- Hf$_{3}$Cu$_{4}$Sn$_{2}$ (space group P$\bar{6}$2m, no. 189): DFT-r2SCAN electronic density of states N(E$_{F}$) with SO coupling 0.34 per eV per atom
- alpha-SrCN$_{2}$ (space group Pnma, no. 62): DFT-r2SCAN electric field gradient V$_{zz}$ at Sr -2.99 ×10²¹ V/m², asymmetry parameter η of the Sr EFG tensor 0.99, magnitude of C$_{Q}$(Sr) 22.0 MHz, position of the highest-frequency peak in the strontium NQR spectrum 3.36 MHz, electric field gradient V$_{zz}$ at C -4.14 ×10²¹ V/m², asymmetry parameter η of the C EFG tensor 0.00
- Ca$_{2}$PdNbO$_{6}$ (space group P2$_{1}$/m, no. 11): DFT-HSE06 calculated energy band gap 1.58 eV
- AuNb$_{8}$Se$_{20}$ (space group C2/m, no. 12): r²SCAN+rVV10 mean atomic volume 22.7 Å3/atom
- La$_{8}$Ir$_{3}$Pt$_{2}$ (space group P$\bar{1}$, no. 2): DFT-r2SCAN mean atomic volume 30.7 Å3/atom
- YScCo2Ga (space group Imm2): DFT-r2SCAN modulus of rigidity 35.9 GPa, elastic modulus (E) 95.8 GPa, transverse contraction ratio 0.34, density 6.23 g cm⁻³, incompressibility K 93.9 GPa, universal anisotropy factor A$_{U}$ 0.58
- CaC2 (space group Immm): r²SCAN shifted to the HSE06 gap threshold energy for direct absorption of 1 per micrometer 4.06 eV, calculated absorption threshold measured from the band-gap energy 0.27 eV, threshold energy for direct absorption of 10 per micrometer 4.81 eV, direct optical absorption coefficient α at λ = 589 nm 0.00 per μm, photovoltaic efficiency limit of a 0.5 μm film from direct optical transitions 0.0 %
- Sr$_{3}$Au$_{2}$In (space group P4/mmm, no. 123): DFT-r2SCAN modulus of rigidity 20.0 GPa, elastic modulus (E) 51.2 GPa, transverse contraction ratio 0.28, density 7.25 g cm⁻³, incompressibility K 39.0 GPa, universal anisotropy factor A$_{U}$ 0.05